First-principles data

compound & system & functional & remark & result \\
\hline
initially bare Si0.5Ge0.5(100), with buckled dimers (p(2×2)), after adsorbing 8.2 Br per nm² & reaction 1/2 Br2(g) → Br(surface), cell area 1.23 nm² & r2SCAN+rVV10 & this method missed its lab check on metals; a rebuilt layer, which a real surface needn't reach; one random arrangement of the alloy & avg. reaction energy, zero to current coverage -1.90 eV; interval-averaged reaction energy (coverage from 6.5/nm² to the current coverage) -0.69 eV \\
initially bare m-HfO$_{2}$($\bar{1}$11) after substitution of 1.5 O/nm² by 2 Cl per O removed & reaction O(surface) + 2 HCl(g) → 2 Cl(surface) + H2O(g), cell area 1.31 nm² & rev-vdW-DF2//r2SCAN+rVV10 & not checked against measurements & avg. reaction energy, zero to current coverage -2.00 eV; interval-averaged reaction energy (coverage from 0.8/nm² to the current coverage) -1.92 eV \\
initially bare monoclinic ZrO$_{2}$ ($\bar{1}$11) surface at a HCl coverage of 1.5 nm⁻² & reaction HCl(g) → HCl(surface, split or whole), cell area 1.33 nm² & RPBE//r2SCAN+rVV10 & not checked against measurements & avg. reaction energy, zero to current coverage -1.16 eV; interval-averaged reaction energy (coverage from 0.8/nm² to the current coverage) -1.15 eV \\
AlN(10$\bar{1}$0), starting from the clean surface, with 2.2 N per nm² each exchanged for 3 Br & reaction N(surface) + 3 HBr(g) → 3 Br(surface) + NH3(g), cell area 0.93 nm² & rev-vdW-DF2//r2SCAN+rVV10 & not checked against measurements & avg. reaction energy, zero to current coverage -4.49 eV; interval-averaged reaction energy (coverage from 1.1/nm² to the current coverage) -4.24 eV \\
MgO(111) pre-fluorinated to 13.1 bridging F/nm², with 6.6 O/nm² subsequently replaced at 2 F per O & reaction O(surface) + F2(g) → 2 F(surface) + 1/2 O2(g), cell area 0.92 nm² & HSE06//r2SCAN+rVV10 & not checked against measurements; a rebuilt layer, which a real surface needn't reach & avg. reaction energy, zero to current coverage -4.87 eV \\
initially bare W(110), after adsorbing 7.1 H per nm² & reaction H(g) → H(surface), 0.85 nm² cell & RPBE//r2SCAN+rVV10 & r2SCAN+rVV10 missed its lab check & avg. reaction energy, zero to current coverage -2.89 eV \\
O adsorbed on clean Al(100), coverage 12.6 nm⁻² & reaction H2O(g) → O(surface) + H2(g), cell area 1.27 nm² & r2SCAN+rVV10 & this method missed its lab check; a rebuilt layer, which a real surface needn't reach & avg. reaction energy, zero to current coverage -2.59 eV \\
rearranged form of amorphous InGaZnO4 with OH, after replacing 1.7 OH per nm² by F & reaction OH(surface) + HF(g) → F(surface) + H2O(g), 1.16 nm² cell & RPBE//r2SCAN+rVV10 & not checked against measurements; one patch of a glass that a learned potential made & avg. reaction energy, zero to current coverage -0.52 eV; interval-averaged reaction energy (coverage from 0.9/nm² to the current coverage) -0.56 eV \\